The (010) surface plane of Hg3 Se2 Te3 Zn2 [Cm] (6.5 Å thick layer) was studied in HSE, where its theoretical minimum direct energy gap equals 1.803 eV.
Ca1 H1 Sb1 Zn1 [R-3m] was studied in HISS+SOC, where its theoretical minimum direct energy gap equals 2.259 eV and its directionally averaged hole effective mass (harmonic mean) equals 0.175 m₀.
A (100) surface slab of SrO2 (strontium dioxide) (thickness of about 10 Å, with substitution of the outermost O by Se) was studied in HSE, where its theoretical minimum direct energy gap equals 2.655 eV.
Within HISS, the (100) surface of Ba2SrCl6 [Immm] (10.1 Å film) is found to have a theoretical minimum direct energy gap of 6.537 eV.
Mo2 S1 Se3 [Pmc2_1] was studied in HSE06+D3, where its theoretical minimum direct energy gap equals 1.789 eV.
Within HSE, the (010) surface plane of Al3 As3 Ga3 P1 Sb2 [Cm] (12.3 Å thick layer) is found to have a theoretical minimum direct energy gap of 1.772 eV.
Within HISS, the (11-20) surface plane of Al3 As3 In1 P1 [P3m1] (4.0 Å thick layer) is found to have a theoretical minimum direct energy gap of 3.072 eV.
The (010) surface of Mg2TaN3 [C2/m] (4.6 Å film) was studied in HSE, where its theoretical minimum direct energy gap equals 0.428 eV.
Within HSE06+D3, TaS2H [R3m] is found to have a theoretical minimum direct energy gap of 3.016 eV.
Within HISS, the (010) surface plane of Cl1 F2 Ge1 Rb1 [P2_1/m] (18.0 Å thick layer) is found to have a theoretical minimum direct energy gap of 5.074 eV.
Within HISS, the (11-20) surface plane of Ge2 Hf1 O6 Ti1 [R3m] (5.6 Å thick layer) is found to have a theoretical minimum direct energy gap of 4.312 eV.
The (100) surface of GaAl2PSb2 [Imm2] (10.5 Å film) was studied in GGA-PBEsol, where its theoretical minimum direct energy gap equals 0.908 eV.
Within HSE, the (11-20) surface of Cd5S3Te2 [R3m] (6.4 Å film) is found to have a theoretical minimum direct energy gap of 2.350 eV.
Within HSE12s, the (010) surface plane of Cu2 Na2 S4 Zr1 [C2/m] (7.4 Å thick layer) is found to have a theoretical minimum direct energy gap of 2.407 eV.
Within HSE06+D3, a 2D sheet of S6 Sn2 Ti1 [P-31m] (2 layers thick) is found to have a theoretical minimum direct energy gap of 1.545 eV.
Within HISS+SOC, the (110) surface plane of Ag3 Rb1 Te2 [C2/m] (13.0 Å thick layer) is found to have a theoretical minimum direct energy gap of 1.602 eV.